{"formula": "initially clean buckled-dimer Si(100)-p(2×2) with 13.5 F atoms added per nm²", "case": "one impact of a neutral 50 eV Ar atom, incident at 55° from the normal, on a line that passes 1.98 Å from F 1.0 Å above the top and 0.81 Å from F 0.9 Å above the top, slab at 0 K, at the moment of the greatest force on the projectile", "xc": "r2SCAN+rVV10 on r2SCAN geometries", "remark": "not checked against measurements; one trajectory, not a mean", "system potential energy measured from that of the unperturbed target and the free projectile [eV]": 13.24}